crystal, symmetry, case, functional, remark, result
non-crystalline In–Ga–Zn oxide with [In]:[Ga]:[Zn] = 2:1:2, -, "In atom (neighbours O at 2.13, 2.13, 2.16, 2.21, 2.21 and 2.42 Å; nearest metal In at 3.16 Å; 4.59 Å from the defect) at an O vacancy (charge +1; the missing O was bonded to 1 In, 1 Ga and 1 Zn; nearest metals Zn at 1.8 Å, In at 1.9 Å, Ga at 2.4 Å, Zn at 3.0 Å and In at 3.3 Å)", LAK on r2SCAN geometries, a learned potential made the glass; this form is never the stable one in HSE06, net s spin on the atom (in its PAW sphere) 0.002 electrons; net p spin on the atom (in its PAW sphere) 0.001 electrons; net d spin on the atom (in its PAW sphere) 0.001 electrons
N on O's site in amorphous In-Ga-Zn oxide (In:Ga:Zn = 3:1:1), -, "at an O site originally bonded to In at 2.03 Å, In at 2.06 Å, In at 2.09 Å, Fermi level at the conduction band minimum, against ½N2 and ½O2", r2SCAN, "a learned potential made the glass; not checked against measurements, and a related check on crystals missed; a single hole may be bound too weakly; one site in one model", formation energy (charge 0) 4.74 eV
gas-phase reaction GeEtCl3 → GeEtCl2 + Cl, -, -, a collision-limit estimate on r2SCAN-D4//PBE0-D3(BJ), not checked against measurements, log10 of an upper bound on the high-pressure rate constant in s⁻¹ (200 °C) -25.1; log10 of an upper bound on the high-pressure rate constant in s⁻¹ (300 °C) -17.7; log10 of an upper bound on the high-pressure rate constant in s⁻¹ (400 °C) -12.5
amorphous indium zinc oxide with an atomic In:Zn ratio of 5:1, -, "In atom (bonded to 5 O; to 6 O without the defect; 2.80 Å from the defect) at an O vacancy (charge +2; the missing O was bonded to 4 In and 1 Zn; nearest metals Zn at 2.2 Å, In at 2.5 Å, In at 2.6 Å, In at 2.7 Å and In at 2.8 Å)", r2SCAN, "such values missed their lab check, which had only other elements; a learned potential made the glass; the sign means little, as η is near 1", quadrupole coupling C_Q of ¹¹⁵In 201 MHz; field-gradient asymmetry η 0.90
wurtzite gallium mononitride, -, "Al_Ga–N_i complex, charge 0, spin 1/2, about C1 symmetry, nucleus: Al with 5 N at 1.85 to 2.15 Å, part of the defect, 1.85 Å from the atom with the most spin", PBEsol on HSE06 geometries, -, quadrupole coupling eQVzz/h of ²⁷Al 9.33 MHz; net spin on the atom (in its Voronoi cell) 0.011 electrons
an isolated pair of neutral Cr and Sr atoms, -, "lowest electronic state found, relative to the separate atoms", scalar-relativistic r2SCAN, not checked against measurements, interaction energy (0.25 Å apart) 9488.4 eV; interaction energy (0.3 Å apart) 6275.6 eV; interaction energy (0.35 Å apart) 4245.2 eV; interaction energy (0.4 Å apart) 2911.7 eV; interaction energy (0.45 Å apart) 2075.5 eV; interaction energy (0.5 Å apart) 1527.6 eV
cyclo-C(CH2CH3)CH2CH2CH2CH adsorbed on Ru(0001), -, -, optB88-vdW//rev-vdW-DF2, the same calculation in rev-vdW-DF2 missed its lab check on binding energies, harmonic free energy of adsorption at 10 Pa (200 °C) -0.18 eV; harmonic free energy of adsorption at 10 Pa (300 °C) 0.10 eV; harmonic free energy of adsorption at 10 Pa (400 °C) 0.39 eV
monoclinic hafnium(IV) oxide, "P2_1/c, no. 14", "As_Hf, charge state -1, free-carrier scattering neglected, defect concentration 1 × 10²⁰ cm⁻³", PBEsol (partly with r2SCAN force constants) + T-matrix and Boltzmann transport, the same calculation in r2SCAN missed its lab check on dopants that give free carriers; the host's anharmonic force constants fit less well than usual, mean phonon-defect scattering rate from the mass change alone (1.5 THz) 0.39 ns⁻¹; mean phonon-defect scattering rate from the mass change alone (2 THz) 1.3 ns⁻¹; mean phonon-defect scattering rate from the mass change alone (3 THz) 7.9 ns⁻¹; mean phonon-defect scattering rate from the mass change alone (4 THz) 30 ns⁻¹; mean phonon-defect scattering rate from the mass change alone (6 THz) 45 ns⁻¹; mean phonon-defect scattering rate from the mass change alone (8 THz) 50 ns⁻¹
I on S's site in free-standing monolayer 2H-WS2, -, -, r2SCAN+rVV10, not checked against measurements, formation energy when neutral (from solid I and α-S) 2.90 eV
polar o-phase (Pca21) ZrO2 (011) film with 8 layers of metal ions and vacuum on both sides, -, "c as polar axis, positive polar surface functionalized with NH2⁻ and negative one with H⁺, areal density 1 per 38 Å² each", r2SCAN+rVV10, not checked against measurements; sensitive to the arrangement of H; the k-mesh can miss a band edge, "electron affinity (from the bulk band edge, polarization's positive face) 2.58 eV; electron affinity (from the bulk band edge, polarization's negative face) 1.74 eV"
non-crystalline In–Ga–Zn oxide with [In]:[Ga]:[Zn] = 1:1:2, -, "O atom (bonded to 2 In and 1 Zn; 3.17 Å from the defect) at an O vacancy (charge 0; the missing O was bonded to 1 Ga and 2 Zn; nearest metals Ga at 1.5 Å, Zn at 1.6 Å, Zn at 1.7 Å, Zn at 3.2 Å and Ga at 3.3 Å)", LAK on r2SCAN geometries, such values missed their lab check; a learned potential made the glass, quadrupole coupling C_Q of ¹⁷O 2.60 MHz
"SiOCH, modeled as methylated amorphous SiO2 with 2.8 Si-CH3 and 1.4 OH per nm²", -, "reaction O-H* + Ta(NtBu)(NMe2)3 → O-Ta(NtBu)(NMe2)2* + HNMe2 (Ta(NtBu)(NMe2)3 = (tert-butylimido)tris(dimethylamido)tantalum), cell footprint 1.45 nm², gas pressure set to 10 Pa", transition-state theory on HSE06-D3(BJ)//r2SCAN+rVV10, r2SCAN+rVV10 missed its lab check on sticking probabilities; an upper limit; no saddle was found; one patch of a glass that a learned potential made; the slab may have a lower form, "log10 of the net rate per site in s⁻¹, ignoring competing reactions (150 °C) 4.1; log10 of the net rate per site in s⁻¹, ignoring competing reactions (250 °C) 4.1; log10 of the net rate per site in s⁻¹, ignoring competing reactions (350 °C) 4.0; log10 of the net rate per site in s⁻¹, ignoring competing reactions (450 °C) 4.0"
otherwise H-covered 4H-SiC(000-1) with bilayer steps, -, "band of the C-H stretch of CH bonded to three Si (one mode per cell) at the reacting site after the step SiH4(g) → SiH3* + H* (at an atom of a step's edge and the lower terrace's nearest (bare Si and bare C); with very narrow terraces), computational cell 2.6 nm² in area", PBEsol, not checked against measurements; the product may have lower forms, "infrared intensity (per cell, field normal to the surface) 0.3 km/mol"
adsorbed Si2H6 on the Si termination of C49-TiSi2(021) (indexed with a < c < b), -, -, rev-vdW-DF2, -, zero-point energy change on adsorption 0.02 eV; net Bader charge on the adsorbate -0.10 e; work function change on adsorption (one adsorbate per 1.36 nm²) -0.20 eV; highest harmonic wavenumber of the adsorbate 2158 cm-1
a free-standing (100) film of 4 cation layers cut from α-PbO2-type (Pbcn) TiO2, -, "indexed on a 4.5 × 5.5 × 4.9 Å cell, bare", one-shot HSE06 on r2SCAN+rVV10 orbitals and geometries, not checked against measurements; one-shot gaps come out too wide in this compound; the k-mesh can miss a band edge, electron affinity (mean of both faces) 4.40 eV; calculated band gap (counting any surface states) 4.43 eV
Si(100) (2×1) reconstructed surface with every dimer atom capped by one H, -, "Ge2H6 adsorbed, cell footprint 1.18 nm², gas pressure set to 10 Pa", transition-state theory on HSE06-D3(BJ)//r2SCAN+rVV10, not checked against measurements, "log10 of the equilibrium fractional coverage by the intact molecule, ignoring reactions (250 °C) -7.4"
hydrogen-free silicon oxycarbide glass with 9 atomic percent carbon (simulated as Si42C10O64), -, "one He atom, at one cell's lowest site, centred 2.97 Å from the nearest atom of the undisturbed glass, closest contacts He to O 2.98 Å and He to O 3.07 Å", rev-vdW-DF2 on r2SCAN+rVV10 geometries, not checked against measurements; the glass is a bond-switching model, "solution energy (from the free gas, negative if bound) -0.05 eV"
zinc monoxide, "P6_3mc, no. 186", "H_i at the I2 fault lying in the (0001) plane, in the q = +1 charge state", r2SCAN, not checked against measurements, "segregation energy (on the lowest site in the fault, negative if bound, from the side of the polar fault on which the guest's energy is lower) 0.010 eV; segregation energy (on the lowest site near the fault, negative if bound, from the side of the polar fault on which the guest's energy is lower) -0.014 eV"
RhH(PF3)4* dissociation into RhH(PF3)3* and PF3* on P-precovered Rh(111) (5.1 P/nm²), -, slab area 1.57 × 10⁻¹⁴ cm² per cell, RPBE//rev-vdW-DF2, the surface itself rearranges, reverse activation barrier from the separately adsorbed products 1.38 eV
the reaction Mo(EtCp)2* + H* → Mo(EtCp)* + EtCpH* on Mo(110), -, EtCpH: 1-ethylcyclopentadiene, RPBE//rev-vdW-DF2, "the saddle is only one stage's, and another may be higher; DFT didn't follow the whole path", activation barrier from the separately adsorbed reactants 1.43 eV
gas-phase reaction CH3NCCH2 → CH2CN + CH3, -, -, a collision-limit estimate on CCSD(T)//PBE0-D3(BJ) with Lindemann falloff, not checked against measurements, "log10 of an upper bound on the rate constant in s⁻¹ (300 °C, in 100 Pa of N2) -3.4"
the gas-phase dissociative electron attachment e⁻ + HfCl2(OiPr) → HfCl2⁻ + OiPr, -, -, r2SCAN-D4//ωB97X-D3(BJ), not checked against measurements, thermochemical threshold energy at 0 K 4.18 eV
interstitial O2 molecule in amorphous In-Ga-Zn oxide (In:Ga:Zn = 2:1:3), -, "in the configuration beside a void that for defect charge 0 is triplet-state O2, one oxygen atom having a 2.63 Å bond to indium and the other no bond to a metal", HSE06, "a learned potential made the glass; not checked against measurements, and a related check on crystals missed; one site in one model", transition level below conduction band (0/-2) 0.68 eV; transition level below conduction band (0/-1) 0.70 eV; transition level below conduction band (-1/-2) 0.67 eV
a Si dangling bond (backed by two Ge and one O) near the interface of HfO2/SiO2 on Si0.75Ge0.25(001) strained to Si, -, "0.4 Å into the Si0.75Ge0.25 from interface 4, the lower (001) face of Si0.75Ge0.25 against SiO2, total charge 0, reaction: Si-H + HF → Si-F + H2", r2SCAN, one path at one site in one model; not checked against measurements, energy of the initial state relative to the neutral passivated site alone and HF in the gas -0.83 eV; energy of the transition state relative to the neutral passivated site alone and HF in the gas 1.10 eV; reaction energy from separated reactants to separated products -1.37 eV
pristine (100) surface of TiN, -, "tricarbonyl(trimethylenemethane)ruthenium adsorbed on a full inhibitor layer of ethanethiol (bound by EtSH → C2H5S* + ½ H2; 5.0 per nm²), 1.78 nm² of surface per supercell", transition-state theory on optB88-vdW//r2SCAN+rVV10, not checked against measurements; its electronic state is in doubt; with estimated vibrations, log10 of the rate constant of molecular desorption in s⁻¹ (150 °C) 12.5
bixbyite diindium trioxide, -, "interstitial Mn (Mn_i) diffusion, path: the lowest for long-range travel, charge +2", r2SCAN, the supercell may bias an open shell's anisotropy; not checked against measurements, lowest principal value of the saddle's elastic dipole less the ground state's orientation average (positive if it expands the crystal) -0.9 eV; middle principal value of the saddle's elastic dipole less the ground state's orientation average (positive if it expands the crystal) 7.7 eV; highest principal value of the saddle's elastic dipole less the ground state's orientation average (positive if it expands the crystal) 11.1 eV
InF3(01-12), -, "reaction In* + TMEDA(g) → In(TMEDA)* (TMEDA = tetramethylethylenediamine) at a top In atom (originally bonded to 6 F), 1.17 nm² cell", ωB97M-V//r2SCAN+rVV10, not checked against measurements, reaction energy of the ligand's uptake -2.24 eV
"Zr(NMe2)4 adsorbed on hydroxylated bixbyite Y2O3(111), with 3.1 bridging OH per nm²", -, "molecular adsorbate, areal density 0.52 nm⁻²", ωB97M-V//r2SCAN+rVV10, not checked against measurements, adsorption energy (negative if bound) -2.70 eV
"Al2O3 (amorphous, 7.2 surface OH per nm²)", -, "O atom (in CHO2; bonded to C; accepting an H bond from O) of reacted HCOOH (split into CHO2 (on Al) and H (on O)), adsorption density 0.90 nm⁻²", r2SCAN+rVV10, "one small patch, and a learned potential made the glass; the surface is metastable, as it has a lower form; other products may be lower", bond length O-C 1.24 Å; hydrogen-bond length from H to its acceptor (accepted from O) 1.42 Å; height above the adsorbate-free surface's top heavy atom 1.3 Å
clean amorphous InGaZnO4 surface, -, "surface In atom (bonded to 3 O, and to C of the adsorbate; 0.5 Å below the adsorbate-free surface's top heavy atom) beside reacted MgCp2 (split into C5H5Mg (on O and Zn) and C5H5 (on In)), adsorption density 0.86 nm⁻²", PBEsol ΔSCF on r2SCAN+rVV10 geometries, "its lab check passed, but had no case like this; one small patch, and a learned potential made the glass; its calibration, in a metal, may not carry over; other products may be lower", "core-level In 3d5/2 binding energy (from the vacuum level of the adsorbate-free surface, calibrated to one measured line) 450.13 eV"
formation of Al(Cp)* and CH3CH(CH2)CH3* from Al(CH3CH(CH2)CH3)(Cp)* over the mixed Al/Ir-terminated (110) facet of IrAl, -, -, r2SCAN+rVV10//rev-vdW-DF2, this method puts whole depositions too far uphill, reaction energy (each species adsorbed separately) 0.43 eV
an extra Cu atom in amorphous TiO2, -, "charge +1, Fermi level at mid-gap, mean over cells' lowest sites", HSE06 on r2SCAN geometries, not checked against measurements; a learned potential made the glass, solution energy (against a free Cu atom) -3.66 eV